Calculated properties

Within rev-vdW-DF2, an ordered monolayer of the thiol C12H10S (R-SH → RS* + ½ H2, R = biphenyl-4-yl) on unmodified copper (100) (packing density 3.94 molecules/nm², 2 per supercell) (remark: this kind of calculation missed its lab check; without the metal adatoms that real thiolates bind) is found to have a monolayer thickness (top atom of the uncoated surface to top atom of the molecules, excluding H) of 10.1 Å.